At the r2SCAN level, YAg2Au8 (C2/m, monoclinic) shows a unscreened plasma energy of free electrons of 4.92 eV, a least unscreened plasma energy over polarisations of 4.53 eV, a plasmonic quality −ε1/ε2 at 633 nm of 0.99, a sunlight absorbed by an opaque piece of 31 %, a daylight through a 10 nm film of 34 % and a width of hyperbolic range of 0.00 eV.
At the r2SCAN+rVV10 level, PoAt2Br6 (C2/c) shows a mean Bader charge (Po) of 1.61 e, a mean Bader charge (At) of 0.34 e and a mean Bader charge (Br) of -0.38 e.
At the r2SCAN level, Hf2ZrNiPd3As4 (Pm, monoclinic) shows a plasma frequency of 0.93 eV, a rms Fermi velocity of 2.44 ×10⁵ m/s, a resistivity times mean free path of 152 ×10⁻¹⁶ Ω m², a lowest plasma frequency of 0.69 eV, a highest plasma frequency of 1.05 eV and a resistivity times mean free path along best axis of 107 ×10⁻¹⁶ Ω m².
At the r2SCAN+U level, RbMnF4 (P21/c) shows an electrons per atom (filled shells, Rb 4p) of 6.0, a band centre from the valence band top (filled shells, Rb 4p) of -8.58 eV, an electrons per atom (filled shells, Mn 3d) of 4.8, a band centre from the valence band top (filled shells, Mn 3d) of -3.58 eV, an electrons per atom (filled shells, F 2p) of 5.7 and a band centre from the valence band top (filled shells, F 2p) of -3.59 eV.
At the r2SCAN level, TaPtSi (P-62m) shows a states at Fermi level with spin-orbit coupling of 0.52 per eV per atom and a cohesive energy with spin-orbit coupling of 6.46 eV/atom.
According to r2SCAN, Ni5Pt2Ga2 (C2/m, monoclinic) has a magnetic moment of 0.23 μB/atom.
At the r2SCAN level, GeB3 (Imma) shows an elastic constant (C11) of 300 GPa, an elastic constant (C12) of 49.6 GPa, an elastic constant (C13) of 62.2 GPa, an elastic constant (C22) of 368 GPa, an elastic constant (C23) of 64.4 GPa and an elastic constant (C33) of 357 GPa.
According to r2SCAN, RbNpV2O8 (C2/m, monoclinic) has a volume of 18.6 Å³/atom.
According to r2SCAN, LaPd2PtSi (P4mm, tetragonal) has a nearest neighbours (Pt–Si) of 2.34 Å, a nearest neighbours (Pd–Si) of 2.39 Å and a nearest neighbours (La–Pt) of 3.05 Å.
According to r2SCAN+rVV10, Co2VTe3 (P21/m, monoclinic) has a formation energy of -0.23 eV/atom.
According to r2SCAN, Zr3IrAl3 (Cmcm) has a states at the Fermi level per eV per atom of its element (Zr 4d) of 0.83, a states at the Fermi level per eV per atom of its element (Ir 5d) of 0.49 and a states at the Fermi level per eV per atom of its element (Al 3p) of 0.17.
At the r2SCAN level, Ce6B2C3Br3 (P2/m, monoclinic) shows a largest spin moment within a sphere of 0.90 μB.
At the r2SCAN level, LaTiAsO (P4/nmm, tetragonal) shows a nearest neighbours (La–O) of 2.39 Å and a nearest neighbours (Ti–As) of 2.57 Å.
At the r2SCAN level, Sc3Mn3Al7Si5 (P63/mmc, hexagonal) shows a log moment slope with log volume of 9.71 and a hydrostatic bulk modulus of 125 GPa.
According to r2SCAN, Cs4IrO6 (R-3c, rhombohedral) has a magnetic moment of 0.09 μB/atom.
At the r2SCAN level, Ti4Ni4Ge7 (I4/mmm) shows a unscreened plasma energy of free electrons of 2.07 eV, a least unscreened plasma energy over polarisations of 1.73 eV, a sunlight absorbed by an opaque piece of 46 %, a daylight through a 10 nm film of 27 % and a mean interband ε2 from 800 to 2500 nm of 39.
According to r2SCAN, Ti4Pd2Zn (R-3m, rhombohedral) has a formation energy of -0.39 eV/atom.
According to r2SCAN+rVV10, La8Ir3AuTe4 (R-3m, rhombohedral) has an electrons per atom (filled shells, La 5d) of 2.0, a band centre from the Fermi level (filled shells, La 5d) of -2.61 eV, an electrons per atom (filled shells, La 4f) of 0.2, a band centre from the Fermi level (filled shells, La 4f) of -2.15 eV, an electrons per atom (filled shells, Ir 5d) of 8.1 and a band centre from the Fermi level (filled shells, Ir 5d) of -2.48 eV.
At the r2SCAN+U shifted to the HSE06 gap level, Fe2ScOsO8 (Cmmm) shows a refractive index at long wavelengths of 3.04, an electronic permittivity of 9.25, a refractive index at 589 nm of 3.30, a birefringence at long wavelengths of 0.491, a birefringence at 589 nm of 0.215 and an onset of direct absorption at 1 per μm of 1.44 eV.
According to r2SCAN shifted to the HSE06 gap, Ba7H12I2 (P-6, hexagonal) has an onset of direct absorption at 1 per μm of 4.27 eV, a calculated onset above band gap of 0.18 eV, an onset of direct absorption at 10 per μm of 4.63 eV, a direct absorption at 589 nm of 0.00 per μm and an efficiency of an ideal solar cell 0.5 μm thick by direct absorption of 0.0 %.
According to r2SCAN+rVV10, barium hafnium sulfide (C2/m, monoclinic) has a mean Bader charge (Ba) of 1.56 e, a mean Bader charge (Hf) of 2.20 e and a mean Bader charge (S) of -1.25 e.
At the r2SCAN+rVV10 level, K3Pu2ZrTe6 (C2/m) shows an electrons per atom (filled shells, K 3p) of 6.0, a band centre from the valence band top (filled shells, K 3p) of -14.85 eV, an electrons per atom (filled shells, Pu 6d) of 2.0, an electrons per atom (filled shells, Pu 5f) of 5.5, a band centre from the valence band top (filled shells, Pu 5f) of -0.92 eV and an electrons per atom (filled shells, Zr 4d) of 2.7.
According to r2SCAN, GdNiBC (P4/nmm, tetragonal) has a resistivity times mean free path along worst axis of 31.3 ×10⁻¹⁶ Ω m² and a spin polarisation of current of 21 %.
At the r2SCAN shifted to the HSE06 gap level, Y2CS (R-3m, rhombohedral) shows a refractive index at 589 nm (across c) of 3.07 and a refractive index at 589 nm (along c) of 3.36.
At the r2SCAN level, ZrRuRhIn (F-43m, cubic) shows a volume of 16.8 Å³/atom.
At the r2SCAN+rVV10 level, C8H10BaN4O8 (P-1) shows a hole mass (at 7° from [1−11]) of 9.3 m_e.
At the r2SCAN level, La2C2F (C2/c, monoclinic) shows a bulk modulus of 59 GPa.
At the r2SCAN level, Ca2IrN2 (I4/mmm, tetragonal) shows a largest spin moment within a sphere of 0.19 μB.
At the r2SCAN level, Cu2Au3Ga2 (C2/m) shows a quadrupole coupling size (Ga) of 30.8 MHz and a highest NQR line (Ga) of 15.4 MHz.
According to r2SCAN, La3Mg3Ir2Pt (P-62m, hexagonal) has a width of hyperbolic range of 0.00 eV and a mean interband ε2 from 800 to 2500 nm of 48.
According to r2SCAN, MgAg7Ga2Sn2 (Cmmm, orthorhombic) has a unscreened plasma energy of free electrons of 7.09 eV, a least unscreened plasma energy over polarisations of 6.47 eV, a lowest plasmon of 10.39 eV, a plasmonic quality −ε1/ε2 at 633 nm of 1.1, a sunlight absorbed by an opaque piece of 22 % and a daylight through a 10 nm film of 24 %.
According to r2SCAN+rVV10, Cu2SiTe3 (Imm2) has a bulk over shear modulus of 2.23, a longitudinal sound speed of 4.12 km/s, a transverse sound speed of 2.18 km/s, a mean sound speed of 2.44 km/s, a Debye temperature of 246 K and a minimum lattice thermal conductivity of 0.54 W/(m K).